Calculated properties

DFT-LDA gives Ga3In2N4Sb in Cm a N(E) within ~0.2 eV of EF of 0.118 states/eV per atom.
r2SCAN meta-GGA predicts that tetragonal Ba2 F2 Fe2 O1 Se2 in I4/mmm has a N(E) within ~0.2 eV of EF of 0.235 states/eV per atom, a spin polarisation near the Fermi level of -99.98 % and a largest single-site spin moment (m_max) of 3.468 Bohr magnetons.